HfTiRu₂ [P4/mmm, no. 123] / DFT (r2SCAN) / elongation of the equilibrium morphology 1.03 / flatness of the Wulff polyhedron 1 / weighted surface energy of the Wulff shape 2.71 J m-2 / ΔEf (5 nm particle) -0.492 eV atom⁻¹ / sphericity of the equilibrium crystal shape 0.96